DFT results

Ga5P2As3 (Cm) / GLLB-SC / directionally averaged hole effective mass (harmonic mean): 0.171 m_0